With r²SCAN, we obtain for HgRh₂S₄ in No. 164 a calculated density of 6.08 g cm⁻³, an energy above the lowest-energy combination of other phases of 101 meV per atom and a cohesive energy Ec of 3.75 eV per atom. Calculations on Pd2PtAs in I-4 with HSE yield a calculated density of 13.12 g cm⁻³ and an energy above the lowest-energy combination of other phases of 21 meV per atom. With r²SCAN, we obtain for GaVSi₂₂O₄₈ in No. 5 a calculated density of 2.71 g cm⁻³, an energy above the lowest-energy combination of other phases of 25 meV per atom and a cohesive energy Ec of 6.36 eV per atom. Calculations on GaSi₆P in No. 160 with r²SCAN yield a calculated density of 2.77 g cm⁻³, an energy above the lowest-energy combination of other phases of 97 meV per atom and a cohesive energy Ec of 4.31 eV per atom. With r²SCAN, we obtain for Sc2Si2Te3Se3 in P1 a calculated density of 4.36 g cm⁻³, an energy above the lowest-energy combination of other phases of 44 meV per atom and a cohesive energy Ec of 4.18 eV per atom. With r²SCAN, we obtain for Zr₈Al₄C₇S₅ in No. 156 a calculated density of 5.00 g cm⁻³, an energy above the lowest-energy combination of other phases of 116 meV per atom, a cohesive energy Ec of 6.41 eV per atom and an electronic DOS g(EF) of 0.41 per eV per atom. With r²SCAN+rVV10, we obtain for KHTe₂O₆F₂ in No. 1 a calculated density of 4.39 g cm⁻³, an energy above the lowest-energy combination of other phases of 30 meV per atom and a cohesive energy Ec of 3.73 eV per atom. Calculations on Sr₈CuSn₇O₂₄ in No. 2 with r²SCANh yield a calculated density of 6.37 g cm⁻³ and an energy above the lowest-energy combination of other phases of 50 meV per atom. Calculations on VRu₅Ir₂ in No. 38 with r²SCAN yield a calculated density of 14.38 g cm⁻³, an energy above the lowest-energy combination of other phases of 10 meV per atom, a cohesive energy Ec of 6.51 eV per atom and an electronic DOS g(EF) of 0.57 per eV per atom. Calculations on Cs2Ba2TiNb2O10 in Cmce with r²SCAN yield a calculated density of 5.40 g cm⁻³, an energy above the lowest-energy combination of other phases of 68 meV per atom and a cohesive energy Ec of 5.96 eV per atom. With r²SCAN, we obtain for Nb₁₁MnSi₂₄ in No. 21 a calculated density of 5.61 g cm⁻³, an energy above the lowest-energy combination of other phases of 23 meV per atom, a cohesive energy Ec of 5.65 eV per atom and an electronic DOS g(EF) of 0.30 per eV per atom. Calculations on V₂W₃Sn in No. 129 with r²SCAN yield a calculated density of 12.70 g cm⁻³, an energy above the lowest-energy combination of other phases of 115 meV per atom, a cohesive energy Ec of 6.07 eV per atom and an electronic DOS g(EF) of 0.56 per eV per atom. With r²SCAN+rVV10, we obtain for Ti₃C₂O₂ in No. 166 a calculated density of 4.41 g cm⁻³, an energy above the lowest-energy combination of other phases of 148 meV per atom, a cohesive energy Ec of 7.03 eV per atom and an electronic DOS g(EF) of 0.11 per eV per atom. With r²SCAN, we obtain for Zn₂Ga₂S₅ in No. 1 a calculated density of 3.81 g cm⁻³ and a cohesive energy Ec of 3.47 eV per atom. Calculations on AuPO3 in Pmma with r²SCAN+rVV10 yield a calculated density of 6.97 g cm⁻³, an energy above the lowest-energy combination of other phases of 175 meV per atom and a cohesive energy Ec of 4.60 eV per atom. Calculations on BaRu₂Sb₂ in No. 139 with r²SCAN+rVV10 yield a calculated density of 8.04 g cm⁻³, an energy above the lowest-energy combination of other phases of 58 meV per atom, a cohesive energy Ec of 4.76 eV per atom and an electronic DOS g(EF) of 0.32 per eV per atom.